the gas-phase dissociation CHCl2Br → CHClBr + Cl / B2GP-PLYP-D3(BJ)//ωB97X-D3(BJ) (remark: not checked against measurements) / dissociation energy at 0 K 3.08 eV
wurtzite InN (P63mc), Al on In's site, neutral, 1e20 defects/cm³ / r²SCAN + T-matrix and Boltzmann transport (remark: this method missed its lab check) / 300 K lattice thermal conductivity k⊥c 63.4 W m-1 K-1 / lattice thermal conductivity along the c axis at room temperature 67.8 W m-1 K-1
gaseous WF2(OH), name: difluoro(hydroxo)tungsten / ωB97X-D3(BJ) (remark: a ground state's spin is unsure) / center-to-ligand W-F separation 1.884 Å / distance between the tungsten and oxygen atoms 1.890 Å / F–W–F angle 122 ° / θ(F–W–O) 119 °
amorphous In-Zn oxide (In:Zn = 1:5), O atom (bonded to 1 In and 3 Zn; 3.56 Å from the defect) at an O vacancy holding one H (charge +1; as H on metal; the missing O was bonded to 4 Zn; nearest metals Zn at 1.9 Å, Zn at 2.0 Å, Zn at 2.0 Å, Zn at 2.8 Å and Zn at 3.1 Å) / LAK on r²SCAN geometries (remark: such values missed their lab check; a learned potential made the glass; the sign means little, as η is near 1) / ¹⁷O quadrupolar coupling constant C_Q 2.17 MHz
gaseous In(O2CH)2, name: bis(formato)indium / r²SCAN-D4//ωB97X-D3(BJ) (remark: not checked against measurements) / vertical ionization potential 8.55 eV / adiabatic ionization potential 7.57 eV / vertical first electron affinity 1.94 eV / adiabatic electron affinity EA_ad 2.72 eV / first VDE of the corresponding monoanion 3.31 eV
4H-SiC (P63mc), Rh on the C site, 4H polytype, quasi-cubic (k) C site, charge +1, no free-carrier scattering, averaged over directions / r²SCAN + T-matrix and Boltzmann transport (remark: this method missed its lab check on dopants that give free carriers; the defect's scattering is probably a little low) / defect concentration for a 10% reduction in lattice thermal conductivity at room temperature 1.3e+18 per cm³ / defect concentration for a 50% reduction in lattice thermal conductivity at room temperature 3e+19 per cm³
hydrogen-passivated Si0.5Ge0.5(100)-(2×1) surface with a single H on every dimer atom, reaction Si2H6 → SiH2(SiH3)* + H* (opening one of the surface's Si-Ge bonds), 1.22 nm² cell, gas at 10 Pa / transition-state theory on rev-vdW-DF2//r²SCAN+rVV10 (remark: this method missed its lab check on sticking probabilities; one random arrangement of the alloy; with estimated vibrations) / Arrhenius activation energy of the reaction from the adsorbed state at 250 °C 1.84 eV / common logarithm of the forward reaction rate coefficient (per second, from the adsorbed state) at 250 °C -5.0 / log10 of the reverse rate constant in s⁻¹ at 250 °C -5.3 / log10 of the reaction probability per impingement at T = 250 °C -18.2
surface of amorphous HfO2, initially clean, with HF adsorbed at an areal density of 15.1 nm⁻², removal of one surface atom as HfF4(g), 1.20 nm² cell / HSE06//r²SCAN+rVV10 (remark: not checked against measurements; a rebuilt layer, which a real surface needn't reach; an upper bound; one patch of a glass that a learned potential made) / energy of removal at the most favourable site found, using surface ligands where any are needed 2.14 eV
single Pt adatom on freestanding monolayer graphene with a divacancy edged by 4 alternating N and O dopants / HSE06+rVV10 on r²SCAN+rVV10 geometries (remark: not checked against measurements; leaving the opening costs more) / barrier to cross the sheet from its most stable binding site 1.48 eV
F* on clean Co(0001), coverage 1.19 per nm² / r²SCAN+rVV10 (remark: this method missed its lab check) / adsorption energy E_ads (negative = exothermic) -4.55 eV / adsorption energy relative to ½ F2 -3.69 eV
bare Ru(0001) surface, O atom (bonded to H and C) of intact adsorbed tBuCOOH, coverage 0.99 per nm² / PBEsol ΔSCF on r²SCAN+rVV10 geometries (remark: its lab check passed, but had no case like this) / Fermi-referenced O 1s XPS binding energy calibrated to a single measured peak 533.06 eV
gaseous GeH2Br, name: bromogermyl radical / ωB97M-V without VV10//ωB97X-D3(BJ) / total dipole moment 1.72 D
surface-fluorinated bixbyite Y2O3(111) (3.1 F_br/nm²) / r²SCAN ΔSCF on r²SCAN+rVV10 geometries (remark: its lab check passed, but had no case like this) / O 1s binding energy (interior line, about 4 Å deep, referenced to the vacuum level, calibrated to one measured line) 533.97 eV
amorphous InGaZnO4 of low density (5.24 g/cm³), O atom (bonded to 2 Ga and 1 Zn at 1.83 to 1.89 Å), defect-free, quenched sample 4 / LAK on r²SCAN geometries (remark: such values missed their lab check; a learned potential made the glass) / ¹⁷O quadrupolar coupling constant C_Q 4.33 MHz
gaseous (diethylamino)trimethylsilane (SiMe3(NEt2)), Si atom (bonded to N and 3 C), isolated molecule / HSE06 ΔSCF on r²SCAN+rVV10 geometries / Si 2p3/2 photoelectron peak position on a vacuum-referenced binding-energy scale calibrated with one experimental line 105.78 eV / Si 2p3/2 BE shift from Si with 4 bonded H neighbors in SiH4 vapor -1.32 eV
adlayer of cod on Al/Ir-terminated IrAl(110), 1.79 nm² cell, cod: 1,5-cyclooctadiene / optB88-vdW//rev-vdW-DF2 (remark: not checked against measurements; a forced packing, past saturation) / mean adsorption energy per adsorbate at 3.9 per nm² (negative values mean binding) -0.72 eV / mean adsorption energy per adsorbate at 4.5 per nm² (negative values mean binding) 0.36 eV
short-circuited TiC(001)/BaTiO3(001)/TiC(001) heterostructure with BaTiO3 in the tetragonal P4mm phase, 16 cation planes thick, ending in TiO2 below and BaO above, rock-salt TiC strained to fit the film, abrupt single-domain model, polarized toward the top interface / r²SCAN+rVV10 (remark: not checked against measurements) / mean out-of-plane polar cation–anion displacement δz in the bulk crystal 0.14 Å
Ti(NH3)F4(a) → TiF4(a) + NH3(a), TiN(100), N/Ti termination / r²SCAN+rVV10//rev-vdW-DF2 (remark: this method puts whole depositions too far uphill) / reaction energy E_rxn, non-interacting separate adsorbates 0.26 eV
gaseous Co(SiCl3)(CO)⁺, rearranged, cation of: carbonyl(trichlorosilyl)cobalt / ωB97M-V//ωB97X-D3(BJ) / multiplicity of the electronic ground state 2
amorphous SiO2 with 4.1 OH/nm², reaction O-H* + RuCpEt(CO)2 → O-Ru(C5H5)(CO)2* + C2H6 (RuCpEt(CO)2 = dicarbonyl(cyclopentadienyl)(ethyl)ruthenium) at a full inhibitor layer of (dimethylamino)trimethylsilane (bound by SiMe3(NMe2) + H* → SiC3H9* + C2H7N; 2.8 per nm²), 1.45 nm² cell, gas at 10 Pa / transition-state theory on rev-vdW-DF2//r²SCAN+rVV10 (remark: not checked against measurements; from a constrained structure, not a true saddle; one patch of a glass that a learned potential made; the slab has a lower form; with estimated vibrations) / common logarithm of the forward reaction rate coefficient (per second, from the adsorbed state) at 250 °C -23.9
aqueous cleavage of the Si-N bond of SiCl(OH)2-NHSiH3 (a cluster model of nitride with leftover Cl) by HF, 3 further explicit waters, etchant at 1 mol/L, associative path / LC-ωPBE-D3(BJ)/SMD//B3LYP-D4 (remark: this method missed its lab check; in ωB97M-V/SMD it lies below a neighboring minimum, so is no barrier from that side) / Gibbs free energy of the second transition state (H transfer) relative to the separated reactants at 25 °C 11.0 kJ mol⁻¹
single Sc-for-Ni substitution 0.2 Å under the mixed Al–Ni termination of NiAl(110), Sc relaxes off the site / r²SCAN+rVV10 on rescaled rev-vdW-DF2 geometries (remark: the same calculation in rev-vdW-DF2 missed its lab check on pure metals) / Sc-on-Ni substitutional formation energy E_form with chemical potentials from the elemental solids (Ni ferromagnetic) 0.33 eV / E_seg (vs. equivalent site 4.2 Å deep, negative when this site is preferred) -1.82 eV
GaN (gallium nitride) (P63mc), wurtzite structure, in tension along [0001], other stresses relaxed / r²SCAN / true stress at 13.4% elongation 34.6 GPa / true stress at 15% elongation 33.5 GPa / true stress at 17.5% elongation 27.3 GPa
C6H6-covered Si-terminated TiSi(210) surface (cell axes b < c < a), 0.97 nm² cell / rev-vdW-DF2 / work function at an adsorbate density of 4.1 nm⁻² 3.52 eV / mean Bader charge per adsorbate at 4.1 per nm² -0.05 e
Hf0.5Zr0.5O2 (polar orthorhombic Pca2₁) doped with Ga on 6.25% of the cation sublattice and charge-balanced by vacancies on 1.56% of O sites, (001) film at -3% biaxial strain, one quasi-random Hf15Zr15Ga2O63 cell, uniform polarization reversal with oxygen crossing the cation planes, through Pbcm / r²SCAN+rVV10 / V‡ per cation site 31.93 Å³ / calculated energy gap (at the transition state) 3.8 eV
Sn on the Si site at the (110) twin boundary in MnP-type NiSi, substituting for Si 1.0 Å from the boundary plane, one solute atom per 0.68 nm² / r²SCAN (remark: not checked against measurements) / ΔE_seg from a substitutional site in bulk NiSi (negative = attractive) 0.43 eV
InAs (F-43m) with C on 6.25% of the In sites (1.1×10²¹ cm⁻³), periodic array of neutral dopants, at the undoped r2SCAN+rVV10 lattice, no spin-orbit coupling / LAK on r²SCAN geometries (remark: not checked against measurements; its carriers are neither clearly free nor bound; the conduction band edge is ill-defined) / energy shift on doping of the lowest component of the split conduction band minimum -0.708 eV / spectral weight of the lowest sublevel of the split CBM 66 % / energy shift on doping of the second-lowest component of the split conduction band minimum 1.269 eV / spectral weight of the second-lowest level of the split conduction band edge 30 %
Hf0.5Zr0.5O2 (polar orthorhombic Pca2₁) doped with Mg on 3.12% of the cation sublattice and charge-balanced by vacancies on 1.56% of O sites, clamped to the polar phase's (111) plane at +2% biaxial strain, in its own lowest orientation, one quasi-random Zr16Hf15MgO63 cell / HSE06 on r²SCAN+rVV10 geometries (remark: not checked against measurements) / calculated energy gap (counting any defect levels) 5.2 eV
clean RuAl(110), C atom (in C10H8Co; bonded to 2 C and Co, and to 2 Ru of the surface; one of 2 alike) of reacted CoCp2 (split into C10H8Co (on Ru) and 2 × H (on Ru)), coverage 1.00 per nm² / r²SCAN+rVV10 (remark: other products may be lower) / C–C bond length 1.47 Å / internuclear distance of the carbon-cobalt bond 2.17 Å / shortest adsorbate–surface C–Ru distance 2.09 Å / longest adsorbate–surface C–Ru bond 2.33 Å / height along the surface normal, measured from the adsorbate-free slab's topmost heavy atom 1.9 Å
monoclinic ZrO2, vacancy on the O sublattice, charge -1, spin 1/2, on the O site with 4 Zr at a mean 2.21 Å, about C1 symmetry, nucleus: Zr with 6 O at 2.03 to 2.32 Å, 3.31 Å from the atom with the most spin / DD-PBE0 on HSE06 geometries (remark: not checked against measurements; the sign means little, as η is near 1) / ⁹¹Zr nuclear quadrupole coupling constant (NQCC) -23.6 MHz
gas-phase EI fragmentation TiF(NH3) + e⁻ → [Ti(NH3)]⁺ + F + 2e⁻ / B2GP-PLYP-D3(BJ)//ωB97X-D3(BJ) (remark: not checked against measurements; a ground state's spin is unsure) / 0 K thermochemical limit for the reaction 11.34 eV
Nb7Ru6B8 (P6/m), r2SCAN structure / r²SCAN + Boltzmann transport with a constant mean free path (remark: this method missed its lab check; the bands' parts of the mean Hall coefficient nearly cancel, so unequal scattering could change even its sign; so anisotropic that a polycrystal's value can lie far from the mean) / Hall carrier concentration nH at 295 K (from the magnitude of the mean RH) 5.07 ×10²² cm⁻³ / ratio of Hall mobility to mean free path (in nm) at 295 K 0.532 cm²/(V s)